Computed values

## ferroelectric o-phase (Pca21) Hf0.5Zr0.5O2 (001) layer between two grounded Mo (110) contacts, 8 cation planes thick, ordered alloy, bcc Mo strained to fit the film, single domain, polarization counted from cubic fluorite, with Si in place of all the outermost cations at its top interface, polarized toward the top interface
r2SCAN+rVV10 results
remark: not checked against measurements
mean out-of-plane polar cation-anion offset in the bulk: 0.29 Å

## wurtzite-phase Al0.67Sc0.33N(0001) layer between two tantalum (110) contacts held at the same potential, 8 cation planes thick, ordered alloy with zigzag chains of the rarer cation, bcc Ta strained to fit the film, single domain
r2SCAN+rVV10 results
remark: not checked against measurements
mean out-of-plane polar cation-anion offset in the bulk: 0.50 Å